NiWSi2 in P4/mmm
functional: MACE-MPA-0 (machine-learned potential)
bulk modulus: 252 GPa

Zn3Cd2MgO6 in Cm, pressure: 15 GPa
functional: r2SCAN
computed band gap: 1.03 eV

TaNbRu2Co2 in Imm2, -1.5% uniaxial strain along [010]
functional: r2SCAN
density of states within about 0.2 eV of the Fermi level: 1.292 states/eV per atom
energy relative to the unstrained cell: 2.779 meV/atom
uniaxial stress, positive in tension: -4.220 GPa

ZnCoO2 in P3m1, biaxially strained by +1.5% in the (0001) plane, cell otherwise fixed
functional: LDA+U
remark: not the ground state
largest spin moment on one atom: 2.732 μB

CaTiAsBr in Pmm2
functional: PBEsol
energy of formation: -0.84 eV per atom

ReW3 in Immm, +1.6% strain along [010], no Poisson relaxation
functional: PBEsol
computed band gap: 0.00 eV
measured: unstrained ReW3 (A15, Pm-3n): band gap 0 eV (a metal, no gap)

SnTiBa2O6 in P4/mmm, -3% (110) biaxial strain
functional: rigid-ion Morse (force field)
volume: 12.9 Å³ per atom

ZrHfSrBaO6 in Pmmm
functional: HSE06@PBE
computed band gap: 5.26 eV

NbTiTa4C2N4 in P3m1
functional: MACE-MPA-0 (machine-learned potential)
energy of formation: -0.83 eV per atom

Ge5Sn in I-4m2
functional: PBEsol
volume: 24.8 Å³ per atom

Ga3In2P5 in C2
functional: GFN1-xTB (tight binding)
elastic Debye temperature: 334.1 K

ZrTiO4 in P2/c, +1.2% biaxial strain in the (001) plane
functional: PET-OMat-S (machine-learned potential)
volume: 13.2 Å³ per atom

Cu3NbTi in I4mm
functional: PBEsol
density of states within about 0.2 eV of the Fermi level: 0.605 states/eV per atom
spin polarisation near the Fermi level: 0.37 %
largest spin moment on one atom: 0.186 μB

KTiSe2 in R3m, -4.5% biaxial strain in the (0001) plane
functional: WC
density of states within about 0.2 eV of the Fermi level: 0.590 states/eV per atom
mean Fermi velocity: 3.234 10⁵ m/s
largest spin moment on one atom: 0.000 μB

HfGeO4 in R-3m, on the lattice of HfZrO4
functional: HSE06
computed band gap: 2.02 eV

tetragonal SrSi2, biaxially strained by +3% in the (110) plane, cell otherwise fixed
functional: RPBE
density of states within about 0.2 eV of the Fermi level: 0.355 states/eV per atom
energy relative to the unstrained cell: 16.35 meV/atom
mean in-plane stress, positive in tension: 3.331 GPa